Calculations on the C–Cl complex (C_Al–Cl_O) in alpha-Al2O3 in R-3c, #167 (charge +1, spin 1/2, about C1 symmetry, nucleus: Al with 6 O at 1.83 to 1.97 Å, 2.71 Å from the atom with the most spin) with PBEsol on HSE06 geometries yield an aluminum-27 nuclear quadrupole coupling eQV_zz/h of 2.08 MHz and a Voronoi atomic spin population ρ of 0.012 electrons. With hybrid DFT (HSE06), we obtain for the Hf–N complex (Hf_Al–N_i) in AlN (charge +1, spin 1/2, about C1 symmetry, nucleus: Al with 4 N at 1.80 to 1.86 Å, 1.8 Å from the atom with the most spin) an aluminum-27 nuclear quadrupole coupling eQV_zz/h of 5.93 MHz, an EFG asymmetry parameter η of 0.32, a Voronoi atomic spin population ρ of 0.008 electrons, a s-projected spin magnetization within the atom's PAW sphere of -0.001 electrons, a PAW-sphere p spin population of the atom of -0.002 electrons and a d-orbital spin population in the atom's PAW sphere of 0.005 electrons.